Simulation summary

When a surface Zn atom (bonded to 4 O; 2.6 Å below the adsorbate-free surface's top heavy atom) beside the adsorbed product of the step O-H* + O-AlCl2* → (O)2AlCl* + HCl (earlier: AlCl3 monomer binds at O-H and loses Cl as HCl) on non-crystalline InGaZnO4 carrying 6.9 OH per nm² of surface (coverage 0.86 × 10¹⁴ cm⁻²) is calculated with HSE06 ΔSCF on r²SCAN+rVV10 geometries (remark: its lab check passed, but had no case like this; one small patch, and a learned potential made the glass; the surface is metastable, as it has a lower form; the product may have lower forms), the Zn 2p3/2 binding energy shift relative to the substrate peak is -0.04 eV. We ran r²SCAN+rVV10 on an In atom (bonded to 3 Cl, and to O of the surface) of intact adsorbed InCl3 on α-cristobalite SiO2 (101) with a trimethylsiloxy grafting density of 2.4 nm⁻² and a surface OH density of 2.4 nm⁻² (coverage 0.61 × 10¹⁴ cm⁻²) (remark: one of several forms of this termination) and found that its smallest bonded In–Cl distance is 2.32 Å, its longest In–Cl bond is 2.34 Å, its length of the In-O bond to the substrate is 2.23 Å and its vertical position with respect to the top non-H surface atom prior to adsorption is -1.5 Å.